Computed values

According to PBEsol, the Σ35 (513)[11-2] symmetric tilt grain boundary in fcc Ir (remark: the same calculation in r2SCAN missed its lab check) has a grain boundary energy of 1.777 J/m².
At the r²SCAN-D4//ωB97X-D3(BJ) level, the gas-phase electron-impact dissociative ionization e + Ir(NH2)2 → Ir(NH2)⁺ + NH2 + 2e (remark: not checked against measurements) shows a thermochemical threshold energy at 0 K of 11.74 eV.
According to scalar-relativistic LDA, the O + Rh system (two neutral atoms in free space) (lowest-energy state found, zero impact parameter, as a function of c.m. collision energy) (remark: not checked against measurements) has a distance of closest approach (at 1000 eV) of 0.4454 Å and a distance of closest approach (at 3000 eV) of 0.2905 Å.
According to rev-vdW-DF2//r²SCAN+rVV10, the reaction H* + H* → H2(g) (recombinative desorption) at neighbouring atoms of two dimers in one row (Ge-H and Ge-H) on otherwise clean Si0.75Ge0.25(001)-(2×1) strained to the Si lattice constant (−1.0%) (surface supercell of 2.36 nm²) (remark: r2SCAN+rVV10 missed its lab check on barriers; one random arrangement of the alloy) has an activation barrier of 1.21 eV and a reverse barrier (from the adsorbed products) of 0.60 eV.
According to HSE06, interstitial H near the interface of amorphous SiO2 on amorphous InGaZnO4 (4.0 Å into the amorphous InGaZnO4 from interface 2, bonded to 1 O at charge +1, bonded to 1 Ga at charge -1) (remark: one site in one model; shallow levels aren't counted; its depth differs with its charge) has a stable charge across the gap of amorphous InGaZnO4 of 1 e.
At the transition-state theory on r²SCAN+rVV10 level, a lone Ru adatom on the Sb-alloyed Cu(111) surface, with Sb in 25% of top-layer sites (remark: not checked against measurements; the adatom is metastable, as it's lower once it enters or rearranges the surface; the added element's arrangement is assumed) shows a rate per path of hopping in the easiest direction (25 °C) of 170000 s⁻¹, a rate per path of hopping in the easiest direction (100 °C) of 4.6e+06 s⁻¹, a rate per path of hopping in the easiest direction (250 °C) of 2e+08 s⁻¹ and a rate per path of hopping in the easiest direction (400 °C) of 1.6e+09 s⁻¹.
According to transition-state theory on r²SCAN+rVV10, the reaction H* + H* → H2(g) (recombinative desorption) at neighbouring atoms of two dimers in one row (Ge-H and Ge-H) on otherwise clean Si0.5Ge0.5(001)-2×1, strained to the lattice of Si (−2.0%) (2.36 nm² cell) (remark: this method missed its lab check on barriers; a state with two lone dangling bonds may have a lower, spin-polarized form; one random arrangement of the alloy) has a log10 of the rate constant of crossing the barrier in s⁻¹ (400 °C) of 3.3, a log10 of the rate constant of crossing the barrier in s⁻¹ (600 °C) of 5.6, a log10 of the rate constant of crossing the barrier in s⁻¹ (800 °C) of 7.0 and a log10 of the rate constant of crossing the barrier in s⁻¹ (1000 °C) of 8.0.
At the r²SCAN + SOC level, Pd3Bi2S2 (space group C2/m) (r2SCAN structure, axes c < b < a) shows a mean Fermi velocity of 4.84 ×10⁵ m/s.
At the DD-PBE0 on HSE06 geometries level, a defect pair of carbon substituting for aluminum and an aluminum vacancy (CAl–VAl) in alpha-Al2O3 (space group R-3c, No. 167) (Q = +2, S = 2, ~C1) (remark: the ground state is unsure) shows a net spin on all the Al atoms of -0.07 electrons, a net spin on all the C atoms of 0.00 electrons and a net spin on all the O atoms of 4.07 electrons.
At the a mean-field microkinetic model on r²SCAN+rVV10//rev-vdW-DF2 (worse than guessing on published processes) level, the MoCp(CO)2(NO)/O2/H2 thermal ALD process for Mo on Mo(110) (doses: 10 Pa for 2 s then 100 Pa for 10 s then 100 Pa for 10 s, with 5 s purges) (remark: this model missed its lab check; the model has no sink for the precursor's carbon, so any that stays limits growth; saturation is unsure, as dense layers rebuild the surface; no growth of Mo, with solid MoO2 favoured; that may be false, as this functional puts deposition too far uphill) shows a net Mo growth per cycle (100 °C) of 0.00 atoms/nm² and a net Mo growth per cycle (200 °C) of 0.00 atoms/nm².
According to rev-vdW-DF2, Cu4(C3H9O3P)4(O2CCF3)4 in the solid state (where C3H9O3P has the SMILES string COP(OC)OC) (molecular crystal, P-1, Z = 2 (primitive cell), ordered model of the disordered structure) (remark: this method missed its lab check on differences between like compounds; melting and decomposition are ignored; this method overstates metal-organics' vapor pressures, on average over tenfold; a very soft mode may overstate the entropy and pressure; this functional's sublimation energies depend on the pseudopotentials) has a log10 of the vapor pressure in Pa (25 °C) of -6.0, a log10 of the vapor pressure in Pa (125 °C) of 0.1, a log10 of the vapor pressure in Pa (175 °C) of 2.1, a log10 of the vapor pressure in Pa (225 °C) of 3.7 and a sublimation temperature at a vapor pressure of 1 Torr of 450 K.
At the ωB97M(2)//PBE0-D3(BJ) level, the gas-phase reaction Si(NEt2)(OMe)3 → SiH(OMe)3 + EtN=CHMe (remark: not checked against measurements) shows an activation enthalpy at 298 K (one step) of 303.5 kJ/mol.
At the r²SCAN+rVV10 level, HfO2:La,Al (P21/c monoclinic), La on 3.12% and Al on 3.12% of cation sites, compensating vacancies on 1.56% of O sites (zero pressure, one Hf30LaAlO63 SQS) shows a density of 9.861 g/cm³ and an effective polar phonon frequency of 334 cm-1.
According to rev-vdW-DF2, SiH2Cl2 adsorbed on Si-terminated Mo3Si(110) (remark: this method missed its lab check; some starts fell apart, so it may be short-lived) has an adsorption energy (negative if bound) of -1.57 eV and a formation energy (against HCl(g), SiH4(g) and H2(g)) of -3.16 eV.
According to r2SCAN, an O atom (bonded to 4 Zn; 3.96 Å from the defect) at interstitial H (charge -1; as a hydroxyl; nearest metals Zn at 2.5 Å, Zn at 2.7 Å, Zn at 2.8 Å, Ga at 2.9 Å and Ga at 3.0 Å) in amorphous ternary oxide containing gallium and zinc in a mole ratio of 1 to 2 (remark: such values missed their lab check; a learned potential made the glass; it may ionize in a larger cell; metals trap two of the electrons, and in HSE06 such forms are almost never as stable as charge +1) has a quadrupole coupling C_Q of ¹⁷O of 2.92 MHz and a field-gradient asymmetry η of 0.51.
According to HSE06 on r²SCAN geometries, an O atom (neighbours Zn at 1.93 Å (which has 4 O), Zn at 1.95 Å (4 O), In at 2.14 Å (6 O), Ga at 2.16 Å (5 O); 3.12 Å from the defect) at an O vacancy (charge 0; the missing O was bonded to 1 Ga and 2 Zn; nearest metals Ga at 1.6 Å, Zn at 1.6 Å, Zn at 2.8 Å, Zn at 3.0 Å and Zn at 3.3 Å) in amorphous indium gallium zinc oxide with an atomic ratio of In:Ga:Zn = 2:1:1 (remark: such values missed their lab check; a learned potential made the glass) has a quadrupole coupling C_Q of ¹⁷O of 1.91 MHz and a field-gradient asymmetry η of 0.84.
According to rev-vdW-DF2, the AbA BcB AbA BcB polytype of 4-layer MoSe2 (site letters run upward, cations lowercase and anions uppercase, doped between two symmetric gate electrodes, Fermi statistics at 300 K, nuclei fixed) (remark: not checked against measurements) has a share of the carriers on layer 1 from the bottom with 3×10¹³ holes per cm² of 0.17, a share of the carriers on layer 2 from the bottom with 3×10¹³ holes per cm² of 0.34, a share of the carriers on layer 3 from the bottom with 3×10¹³ holes per cm² of 0.30, a share of the carriers on layer 4 from the bottom with 3×10¹³ holes per cm² of 0.19, a share of the carriers on layer 1 from the bottom with 1×10¹³ holes per cm² of 0.12 and a share of the carriers on layer 2 from the bottom with 1×10¹³ holes per cm² of 0.41.
According to r²SCAN+rVV10, the etch step (*O)SiF3 + PF5(g) → *OPF4 + SiF4(g) (PF5 breaking the last Si-O back bond; once the site has reacted with 2 HF) on α-cristobalite SiO2(101) with 4.9 single silanols per nm² (1.63 nm² cell) has a zero-point correction to the activation barrier (from the adsorbed state) of 0.03 eV, a zero-point correction to the transition-state energy (relative to the separated reactants) of 0.05 eV, a zero-point correction to the adsorption energy before reaction of 0.02 eV and a zero-point correction to the reaction energy (from the separated reactants to the separated products) of 0.00 eV.
At the r2SCAN level, substitutional N at the O site in amorphous InGaZnO4 quenched at 270 K/ps (O site, original bond lengths 1.82 Å (Ga), 2.13 Å (In), 2.18 Å (In)) (remark: a learned potential made the glass; not checked against measurements, and a related check on crystals missed; one site in one model) shows a transition level above valence band (+1/-1) of 0.71 eV.
At the scalar-relativistic LDA level, a free pair of neutral cobalt atoms (unrestricted formalism, lowest electronic state obtained) (remark: unlike r2SCAN's) shows a net number of unpaired spins (0.6 Å apart) of 2, a net number of unpaired spins (1.4 Å apart) of 2, a net number of unpaired spins (1.8 Å apart) of 4 and a net number of unpaired spins (2 Å apart) of 4.
According to ωB97M-V/SMD//B3LYP-D4, Si-O bond breaking by acid hydrolysis (H3O⁺, aqueous) in the Si(OSiH3)2Cl-OSiH3 cluster model of SiO2 (3 extra explicit H2O, [etchant] = 1 M, associative pathway) (remark: this method missed its lab check; probably too high, as the hydronium must stay beside the bond) has a Gibbs energy of the reactant complex relative to the separated reactants (25 °C) of 44.4 kJ/mol, a Gibbs energy of the first transition state relative to the separated reactants (Si-O forms, 25 °C) of 78.1 kJ/mol, a Gibbs energy of the intermediate relative to the separated reactants (adduct, 25 °C) of 73.3 kJ/mol, a Gibbs energy of the second transition state relative to the separated reactants (Si-O breaks and 2 H transfers, 25 °C) of 115.9 kJ/mol and a Gibbs energy of the product complex relative to the separated reactants (25 °C) of 61.5 kJ/mol.
At the transition-state theory on CCSD(T)//PBE0-D3(BJ) level, the gas-phase reaction AsH2(NHMe) → AsH + MeNH2 (remark: not checked against measurements; the products need a change of spin) shows a log10 of the high-pressure rate constant in s⁻¹ (200 °C) of -7.6, a log10 of the high-pressure rate constant in s⁻¹ (300 °C) of -3.9 and a log10 of the high-pressure rate constant in s⁻¹ (400 °C) of -1.3.
At the r²SCAN+rVV10 level, Mo(CO)6 adsorbed on a full inhibitor layer of ethanethiol (bound by EtSH → C2H5S* + ½ H2; 6.1 per nm²), less one molecule per cell, on bare W(110) (1.48 nm² cell) (remark: not checked against measurements) shows a molecular adsorption energy (negative if bound) of -0.49 eV.
At the RPBE + Boltzmann transport level, CaNi2Ge2 (space group I4/mmm, No. 139) (remark: the same calculation in r2SCAN missed its lab check) shows a phonon-limited resistivity at 295 K (along a) of 21.7 μΩ cm, a phonon-limited resistivity at 295 K (along c) of 18.4 μΩ cm and a phonon-limited resistivity at 295 K (averaged over directions) of 20.5 μΩ cm.